First-principles data

formula & space group & system & method & remark & result \\
\hline
HfSiO4 & I41/amd & Al on Si's site next to F on O's site, charge 0, Cs symmetry, local vibrational mode: the only one, in a phonon gap & PBEsol at r2SCAN's lattice & its lab check passed, but had no case like this; may lie within the host's longitudinal optical band & harmonic frequency ω 567 1/cm \\
wurtzite GaN & P63mc & Na on Ga's site, charge +1, C3v symmetry, local vibrational mode: the 2nd highest of 3, mostly of atoms other than the defect's Na, in a phonon gap & PBEsol at r2SCAN's lattice & its lab check passed, but had no case like this; the ground state's spin is unsure & harmonic frequency ω 451 1/cm \\
germanium (100)-(2×1) surface with one SH group and one hydrogen atom per dimer and the groups lined up on one side of the row & - & band of the Hf-N stretch of N bonded to two C and Hf (mixed with the rock of CH3 bonded to N; symmetric N-C stretch of CH3 bonded to N; 2 modes per cell) at the reacting site after the step S-H* + Hf(NMe2)4 → S-Hf(NMe2)3* + HNMe2, A_cell = 1.3 nm² & PBEsol & the product may have lower forms & intensity-weighted average harmonic wavenumber 528 1/cm \\
amorphous SiO2 with 4.1 OH per nm² & - & band of the bend of OH bonded to Si (the lower in wavenumber of 2 such; 2 modes per cell) at the reacting site before the step O-H* + O-HfCl3* → (O)2HfCl2* + HCl (earlier: HfCl4 binds at O-H and loses Cl as HCl), 1.5 nm² cell & r2SCAN+rVV10 & such values missed their lab check in r2SCAN+rVV10; one small patch, and a learned potential made the glass & intensity-weighted average harmonic wavenumber 872 1/cm \\